DFT results

Task: estimate the r2SCAN result for EuMn2Ge2 [I4/mmm].
Answer: E<sub>f</sub> -0.57 eV per atom

Q: What does r2SCAN+rVV10 give for hexagonal Cr<sub>2</sub>RbAsSe<sub>2</sub> [P-6m2, no. 187]?
A: The E<sub>f</sub> is -0.85 eV per atom.

Q: What does r2SCAN give for hexagonal niobium vanadium sulfide (Nb<sub>3</sub>VS<sub>6</sub>) [P6<sub>3</sub>22, no. 182]?
A: The E<sub>f</sub> is -1.41 eV per atom.

Task: estimate the r2SCAN result for rhombohedral intermetallic Rb<sub>3</sub>Pb<sub>3</sub>Bi [R3c, no. 161].
Answer: E<sub>f</sub> -0.35 eV per atom

Q: What does r2SCAN give for CuOsO3 [R-3]?
A: The E<sub>f</sub> is -0.82 eV per atom.

Q: What does r2SCAN give for Na2LiBN2 [P42/mnm]?
A: The E<sub>f</sub> is -0.67 eV per atom.

Task: estimate the r2SCAN+U result for Sr2LaFe3O9 [P-3c1].
Answer: E<sub>f</sub> -2.45 eV per atom

Task: estimate the PBE result for rhombohedral potassium scandium selenide (KScSe<sub>2</sub>) [R-3m, no. 166].
Answer: E<sub>f</sub> -1.62 eV per atom

Task: estimate the r2SCAN result for Au3In [Pmmn].
Answer: E<sub>f</sub> -0.14 eV per atom

Task: estimate the r2SCAN+U result for trigonal ScMnLi<sub>3</sub>O<sub>3</sub>F<sub>2</sub> [P3m1, no. 156].
Answer: E<sub>f</sub> -2.93 eV per atom

Q: What does r2SCAN+rVV10 give for tetragonal lithium silver hydride (LiAgH<sub>2</sub>) [P4<sub>2</sub>/mcm, no. 132]?
A: The E<sub>f</sub> is -0.02 eV per atom.

Q: What does PBE give for cubic intermetallic Li<sub>3</sub>Tl [Fm-3m, no. 225]?
A: The E<sub>f</sub> is -0.23 eV per atom.

Task: estimate the r2SCAN+U result for orthorhombic lithium titanium oxide (LiTiO<sub>2</sub>) [Fddd, no. 70].
Answer: E<sub>f</sub> -2.85 eV per atom

Q: What does r2SCAN+U give for La2CoAlO6 [Fm-3m]?
A: The E<sub>f</sub> is -3.12 eV per atom.

Task: estimate the r2SCAN result for orthorhombic francium cesium selenide (FrCsSe<sub>2</sub>) [Imm2, no. 44].
Answer: E<sub>f</sub> -1.10 eV per atom

Task: estimate the r2SCAN result for MnP [Fm-3m].
Answer: E<sub>f</sub> -0.46 eV per atom
In experiments on MnP (Pnma), the formation enthalpy is -27 kcal/mol (298 K).

Task: estimate the r2SCAN result for orthorhombic zirconium titanium tantalum boride (ZrTi<sub>2</sub>TaB<sub>6</sub>) [Amm2, no. 38].
Answer: E<sub>f</sub> -0.99 eV per atom

Q: What does PBE give for orthorhombic potassium platinum boride (KPt<sub>2</sub>B<sub>2</sub>) [Fddd, no. 70]?
A: The E<sub>f</sub> is -0.20 eV per atom.

Q: What does r2SCAN+D4 give for monoclinic PI<sub>3</sub>NH<sub>3</sub> [Cm, no. 8]?
A: The E<sub>f</sub> is -0.20 eV per atom.

Q: What does PBE give for monoclinic LaAsOS<sub>2</sub> [P2<sub>1</sub>/c, no. 14]?
A: The E<sub>f</sub> is -1.68 eV per atom.

Task: estimate the r2SCAN result for cubic intermetallic MgCdSn [F-43m, no. 216].
Answer: E<sub>f</sub> -0.05 eV per atom

Q: What does r2SCAN+rVV10 give for tetragonal magnesium manganese silicide (MgMnSi) [P4/nmm, no. 129]?
A: The E<sub>f</sub> is -0.25 eV per atom.

Task: estimate the r2SCAN result for orthorhombic intermetallic Th<sub>3</sub>NbIn<sub>2</sub>Sn<sub>3</sub> [Cmcm, no. 63].
Answer: E<sub>f</sub> -0.46 eV per atom

Task: estimate the r2SCAN result for CaSi2CN2 [Cc].
Answer: E<sub>f</sub> -1.02 eV per atom